Computed values

Compound & Symmetry & Functional & Volume [Å³ per atom] \\
\hline
Sn₄SbAsTe₂ & P2/m & r2SCAN+rVV10 & 28.4 \\
Tl2MgCl3F & Immm & r2SCAN+rVV10 & 23.5 \\
NbVIr₂Ge₂ & Pm & DFT (r2SCAN) & 17.1 \\
Th2(CN2)N2 & I4/mmm & DFT (r2SCAN) & 16.5 \\
HgRh(SO₄)₂ & P1̄ & DFT (r2SCAN) & 13.5 \\
Na₄CuTeO₆ & C2/c & DFT (r2SCAN) & 11.8 \\
BaInSn & Imm2 & DFT (r2SCAN) & 34.8 \\
ordered Ba₀.₃₇₅Sr₀.₆₂₅ & Cmmm & DFT (r2SCAN) & 59.5 \\